DFT results

[r²SCAN] La₃Sc₂In₂N₇ (space group I4/mmm): near-Fermi-level density of states (DOS, window half-width ≈ 0.4 eV) = 0.042 states/eV per atom
[HSE06] ordered In₀.₂Ga₀.₈P₀.₄As₀.₆ (space group Imm2), under biaxial strain of -4.5% in the (001) plane, other dimensions fixed: calculated smallest direct gap = 1.958 eV, elastic strain energy = 54.26 meV per atom, direction-averaged in-plane stress σip (positive for tension) = -9.428 GPa
[EAM (force field)] Ni2Cu5 (space group C2/c): lowest optical phonon frequency at Γ (imaginary shown as negative) = 103.8 1/cm
[HSE06+D3] C3H12AlN (space group R3m): calculated VBM–CBM gap = 6.70 eV
[PBEsol] NbSn₂ (space group I4/mcm): near-Fermi-level density of states (DOS, window half-width ≈ 0.2 eV) = 0.623 states/eV per atom, ΔE relative to Fddd = 37.85 meV per atom
[vdW-DF2] COSe (space group R3m): formation energy from the elements = -0.53 eV per atom
[r²SCAN] CaRuPb₂O₆ (space group R3̄), +1.5% axial strain in the [11̄00] direction: magnetization M = 0.20 μ_B/atom
[r²SCAN] Pt₂Ag₅Au₅ (space group Pmmm), -2% axial strain in the [010] direction: near-Fermi-level density of states (DOS, window half-width ≈ 0.4 eV) = 0.346 states/eV per atom, stress along the uniaxial loading direction (positive for tension) = -1.319 GPa
[PBEsol] ScTaCo4Ga2 (space group P-6m2): near-Fermi-level density of states (DOS, window half-width ≈ 0.2 eV) = 0.986 states/eV per atom, DOS spin polarization near EF = -17.56 %, maximum local spin moment = 0.323 μB
[RPA@r2SCAN] Li₃N (space group Cmcm): formation energy from the elements = -0.44 eV per atom; vs measured: Li3N (P6/mmm): formation enthalpy = -164.6 kJ/mol (298 K)
[r²SCAN] In3AlP4 (space group R-3m), +3% uniaxial strain along [0001], other dimensions held (remark: doubtful): near-Fermi-level density of states (DOS, window half-width ≈ 0.2 eV) = 0.468 states/eV per atom
[PBEsol] Ga4SbBi3 (space group R3m): atomic volume = 30.9 Å^3/atom
[vdW-DF-cx] SnMgSSe, two-dimensional crystal, both in-plane lattice constants changed by +2.25%: electron effective mass m* = 0.22 m₀
[MACE-MPA-0 (machine-learned potential)] CrWPt₆ (space group P6̄m2): atomic volume = 15.2 Å^3/atom
[rev-vdW-DF2] stishovite (SiO2) (space group P42/mnm): ΔE relative to P3121 = 78.60 meV per atom
[EAM (force field)] Pt₇Pd (space group Fm3̄m): vL (polycrystal) = 4.255 km s⁻¹, polycrystalline shear wave velocity = 1.763 km s⁻¹, ΘD (elastic) = 240.9 K
[GAM] ordered In₀.₈Al₀.₂P₀.₈Sb₀.₂ (space group Imm2) (remark: doubtful: the gap is so narrow that the bands may be inverted): hole effective mass mh* harmonically averaged over directions = 0.353 m₀
[SCAN+rVV10] LaFBr₂ (space group R3m): atomic volume = 26.7 Å^3/atom
[LDA] GaSeBr₇ (space group Pc), +1% axial strain in the [100] direction: calculated smallest direct gap = 2.064 eV
[r²SCAN] YGaCO (space group R3̄m): formation energy from the elements = -1.58 eV per atom
[MACE-MPA-0 (machine-learned potential)] Y2LuHf3Ir6 (space group Immm): VRH shear modulus G = 32.16 GPa, Young's modulus (Voigt–Reuss–Hill average) = 90.67 GPa, νH = 0.410, vL (polycrystal) = 3.740 km s⁻¹, polycrystalline shear wave velocity = 1.463 km s⁻¹, ΘD (elastic) = 185.7 K
[PET-OMat-S (machine-learned potential)] WNi₂ (space group I4/mmm): atomic volume = 12.5 Å^3/atom
[PBEsol] PtAuIn₃ (space group P2/m): near-Fermi-level density of states (DOS, window half-width ≈ 0.2 eV) = 0.307 states/eV per atom
[PBEsol] Ga₆AlAs₆Sb (space group R3m), +3% (112̄0) biaxial strain: elastic strain energy = 16.91 meV per atom, direction-averaged in-plane stress σip (positive for tension) = 3.846 GPa
[WC] Zr₅Se₈ (space group R3̄m): near-Fermi-level density of states (DOS, window half-width ≈ 0.4 eV) = 0.433 states/eV per atom
[r²SCAN] FeB-type MnB: near-Fermi-level density of states (DOS, window half-width ≈ 0.2 eV) = 0.216 states/eV per atom, DOS spin polarization near EF = -21.62 %, maximum local spin moment = 2.275 μB
[LDA] ReFe₂Al (space group F4̄3m), in the unit cell of MnFe₂Al: average band velocity magnitude at EF = 2.220 10⁵ m/s, DOS spin polarization near EF = -48.14 %
[LDA] Hf₄Ru₃Zn (space group P4/mmm), in the unit cell of Hf₄Fe₃Zn: near-Fermi-level density of states (DOS, window half-width ≈ 0.2 eV) = 0.267 states/eV per atom
[PBEsol] Y₂OsPt₃Si₄ (space group P4̄m2), -1.2% (001) biaxial strain: near-Fermi-level density of states (DOS, window half-width ≈ 0.2 eV) = 0.338 states/eV per atom, elastic strain energy = 4.118 meV per atom, direction-averaged in-plane stress σip (positive for tension) = -3.231 GPa
[r²SCAN] ordered ZnGa₀.₅Al₀.₅ (space group C2/m): calculated VBM–CBM gap = 0.00 eV
[HSE06] α-quartz GeO2 (space group P3121), +1.5% uniaxial strain along [1-100]: calculated VBM–CBM gap = 5.51 eV; vs measured: unstrained GeO2 (hexagonal, quartz type, P3121): band gap = 6.6 eV
[r²SCAN] TaNb₅As₆ (space group Amm2): near-Fermi-level density of states (DOS, window half-width ≈ 0.4 eV) = 0.242 states/eV per atom